Calculated properties

| formula | case | functional | remark | stable charge across the gap of β-Ga2O3 [e] |
|---|---|---|---|---|
| Al on Ga's site near the interface of amorphous Al2O3 on β-Ga2O3(-201) | 0.5 Å from interface 1 on the β-Ga2O3 side | HISS | one site in one model; shallow levels aren't counted | 0.00 |